Computed values

In experiments on Ag2O2 (P21/c), the formation enthalpy is -5.8 kcal/mol (298 K). We ran DFT-PBE on AgO [Pm-3n] and found that its energy of formation is 0.0 eV/atom.

When hexagonal LiMgBO3 [P-6] is calculated with DFT-r2SCAN, the energy of formation is -2.7 eV/atom.

We ran DFT-PBE on orthorhombic Zr6Os7Si5 [Imm2] and found that its net moment is 0.0 μB/atom.

We ran DFT-r2SCAN on CsRbAu2 [Fm-3m] and found that its net moment is 0.0 μB/atom.